MnV (space group Pm-3m, #221)
functional: DFT (r2SCAN)
density: 6.68 g/cm³
energy above competing phases: -53 meV/atom
cohesive energy: 4.17 eV/atom
states at Fermi level: 0.62 per eV per atom

AlMn8Zr2Hf (space group Cm, #8)
functional: DFT (r2SCAN)
density: 7.16 g/cm³
energy above competing phases: 50 meV/atom
cohesive energy: 4.08 eV/atom
states at Fermi level: 0.84 per eV per atom

V2CdO4 (space group I41/a, #88)
functional: r²SCAN+U
density: 5.59 g/cm³
energy above competing phases: -22 meV/atom
measured: V2CdO4 (Fd-3m): density 5500 kg/m³

TaHfN (space group P3m1, #156)
functional: DFT (r2SCAN)
density: 14.50 g/cm³
energy above competing phases: 78 meV/atom
cohesive energy: 7.57 eV/atom
states at Fermi level: 0.20 per eV per atom

Pd32C (space group Pm-3m), no spin
functional: DFT (r2SCAN)
density: 11.68 g/cm³
cohesive energy: 4.18 eV/atom
states at Fermi level: 1.827 per eV per atom

ZrNF (space group P21/c, #14)
functional: DFT (r2SCAN)
density: 5.43 g/cm³
energy above competing phases: -100 meV/atom
cohesive energy: 6.61 eV/atom

ReCd15Hg16O16Se16 (space group P1, #1)
functional: DFT (r2SCAN)
density: 7.85 g/cm³
energy above competing phases: 190 meV/atom
cohesive energy: 2.42 eV/atom
states at Fermi level: 0.05 per eV per atom

orthorhombic perovskite ZrSrO3 (space group Pnma, #62), non-spin-polarized
functional: r²SCAN+rVV10
density: 5.47 g/cm³
cohesive energy: 6.95 eV/atom
measured: ZrSrO3 (Pnma): density 5.48 g/cm³

V2TiS3 (space group Pnma, #62), non-spin-polarized
functional: DFT (r2SCAN)
density: 4.79 g/cm³
cohesive energy: 5.05 eV/atom
states at Fermi level: 0.331 per eV per atom

Ni4Zr4Ge7 (space group I4/mmm, #139), non-spin-polarized
functional: DFT (r2SCAN)
density: 8.00 g/cm³
cohesive energy: 5.20 eV/atom
states at Fermi level: 0.49 per eV per atom

CuC6N4H6 (space group P21/c)
functional: r²SCAN+rVV10
density: 1.93 g/cm³
energy above competing phases: 226 meV/atom
cohesive energy: 4.88 eV/atom

Mn13Ge2 (space group C2/m, #12)
functional: DFT (r2SCAN)
density: 6.66 g/cm³
energy above competing phases: 15 meV/atom
cohesive energy: 3.39 eV/atom
states at Fermi level: 0.55 per eV per atom

NiMg2Sc (space group Cmcm, #63)
functional: DFT (r2SCAN)
density: 3.33 g/cm³
energy above competing phases: 66 meV/atom
cohesive energy: 3.20 eV/atom
states at Fermi level: 0.69 per eV per atom

CaMgZn (space group Amm2)
functional: DFT (r2SCAN)
density: 3.03 g/cm³
energy above competing phases: 42 meV/atom
cohesive energy: 1.94 eV/atom
states at Fermi level: 0.56 per eV per atom

Nd3B2N4 (space group Immm)
functional: DFT (r2SCAN)
density: 7.01 g/cm³
energy above competing phases: -9 meV/atom
states at Fermi level: 0.11 per eV per atom
measured: density 7.15 g/cm³ (orthorhombic, single crystal, calculated from X-ray cell)

Pd4Mg3Si (space group P4/mmm, #123)
functional: r²SCAN+rVV10
density: 7.23 g/cm³
energy above competing phases: 63 meV/atom
cohesive energy: 4.13 eV/atom
states at Fermi level: 0.35 per eV per atom

RuCa16Si7O32 (space group P1, #1)
functional: DFT (r2SCAN)
density: 3.47 g/cm³
energy above competing phases: 43 meV/atom
cohesive energy: 6.08 eV/atom

Mo2Si (space group I4/mcm, #140)
functional: revTPSS
density: 8.53 g/cm³
states at Fermi level: 0.77 per eV per atom

NO2AsF6 (space group C2/m, #12)
functional: r²SCAN+rVV10
density: 3.26 g/cm³
energy above competing phases: -128 meV/atom
cohesive energy: 3.58 eV/atom

Ti4Sr3BaO12 (space group P4/mmm, #123)
functional: r²SCAN+U
density: 5.35 g/cm³
energy above competing phases: 3 meV/atom

In7AgTe4Se16 (space group I-4, #82)
functional: r²SCAN+rVV10
density: 5.67 g/cm³
energy above competing phases: 50 meV/atom
cohesive energy: 3.07 eV/atom
states at Fermi level: 0.31 per eV per atom

α-P4S3
functional: r²SCAN+rVV10
density: 2.13 g/cm³
energy above competing phases: 4 meV/atom
cohesive energy: 3.50 eV/atom
measured: density 2 g/cm³ (293 K)

Pd6Sr2Ge (space group C2/m, #12)
functional: DFT (r2SCAN)
density: 8.57 g/cm³
energy above competing phases: 24 meV/atom
cohesive energy: 4.17 eV/atom
states at Fermi level: 0.25 per eV per atom

WPa3Li12Se16 (space group P1, #1)
functional: DFT (r2SCAN)
density: 5.35 g/cm³
energy above competing phases: 41 meV/atom
cohesive energy: 4.06 eV/atom

CrB-type NbB (space group Cmcm, #63)
functional: DFT (r2SCAN)
density: 7.54 g/cm³
cohesive energy: 7.16 eV/atom
states at Fermi level: 0.233 per eV per atom
measured: density 7.5 g/cm³

V3KO8 (space group P21/m, #11)
functional: DFT (r2SCAN)
density: 3.32 g/cm³
energy above competing phases: -7 meV/atom
cohesive energy: 5.66 eV/atom

GaInMgO4 (space group R3m, #160)
functional: DFT (r2SCAN)
density: 5.58 g/cm³
energy above competing phases: 30 meV/atom
cohesive energy: 4.87 eV/atom

Ta3YO9 (space group P21, #4)
functional: DFT (r2SCAN)
density: 8.00 g/cm³
energy above competing phases: 1 meV/atom
cohesive energy: 7.43 eV/atom

Cu2LiAs2 (space group C2/m, #12)
functional: DFT (r2SCAN)
density: 5.75 g/cm³
energy above competing phases: 14 meV/atom
cohesive energy: 3.27 eV/atom
states at Fermi level: 0.24 per eV per atom

NiCoSi4 (space group R-3m, #166)
functional: DFT (r2SCAN)
density: 5.03 g/cm³
energy above competing phases: -25 meV/atom
cohesive energy: 5.10 eV/atom
states at Fermi level: 0.17 per eV per atom

Si4TeSe3 (space group Pmn21, #31)
functional: r²SCAN+rVV10
density: 4.45 g/cm³
energy above competing phases: 459 meV/atom
cohesive energy: 3.57 eV/atom

Ni4Hf3Ge4 (space group Immm, #71)
functional: DFT (r2SCAN)
density: 10.94 g/cm³
energy above competing phases: 22 meV/atom
cohesive energy: 5.54 eV/atom
states at Fermi level: 0.30 per eV per atom